an antiparallel bilayer of HfSe2 sliding from AbC AcB to AbC BaC stacking (sites lettered from the bottom, anions in capitals) was studied in r2SCAN+rVV10 (remark: not checked against measurements), where its monolayer 2D elastic constant C11 equals 78.9 N/m and its monolayer 2D elastic constant C12 equals 14.5 N/m.
antiparallel bilayer PtS₂ sliding from AbC AcB to AbC BaC stacking (out-of-plane pressure of 2 GPa, stacking labeled bottom to top, anions in uppercase) was studied in r2SCAN+rVV10 (remark: not checked against measurements), where its monolayer 2D elastic constant C11 equals 96.4 N/m and its monolayer 2D elastic constant C12 equals 26.7 N/m.
Within rev-vdW-DF2, bilayer α-In₂Se₃ (tetrahedral sides facing each other) sliding from AcBbA BcCaB to AcBbA CaAbC stacking (under -4% biaxial strain, stacking listed bottom to top, anions in uppercase) (remark: not checked against measurements) is found to have a monolayer 2D elastic constant C11 of 84.4 N/m and a monolayer 2D elastic constant C12 of 38.3 N/m.
parallel bilayer GaSe sliding from the AbbA BccB to the AbbA CaaC configuration (stacking sequence read from the bottom up, capital letters denote anions) was studied in LDA (remark: not checked against measurements), where its monolayer 2D elastic constant C11 equals 80.8 N/m and its monolayer 2D elastic constant C12 equals 19.1 N/m.
antiparallel bilayer SnSe₂ sliding from AbC AcB to AbC BaC stacking (out-of-plane pressure of 4 GPa, stacking labeled bottom to top, anions in uppercase) was studied in r2SCAN+rVV10 (remark: not checked against measurements), where its monolayer 2D elastic constant C11 equals 70.6 N/m and its monolayer 2D elastic constant C12 equals 17.3 N/m.
Within r2SCAN+rVV10, antiparallel bilayer PtSe₂ sliding from AbC AcB to AbC BaC stacking (out-of-plane pressure of 4 GPa, stacking labeled bottom to top, anions in uppercase) (remark: not checked against measurements) is found to have a monolayer 2D elastic constant C11 of 81.9 N/m and a monolayer 2D elastic constant C12 of 22.9 N/m.
antiparallel bilayer SnS₂ sliding from AbC AcB to AbC BaC stacking (out-of-plane pressure of 1 GPa, stacking labeled bottom to top, anions in uppercase) was studied in LDA (remark: not checked against measurements), where its monolayer 2D elastic constant C11 equals 77.5 N/m and its monolayer 2D elastic constant C12 equals 18.6 N/m.
parallel bilayer WSe₂ on the sliding pathway with initial state AbA BcB and final state AbA CaC (under +2% biaxial strain, stacking listed bottom to top, anions in uppercase) was studied in LDA (remark: not checked against measurements), where its monolayer 2D elastic constant C11 equals 114.5 N/m and its monolayer 2D elastic constant C12 equals 20.9 N/m.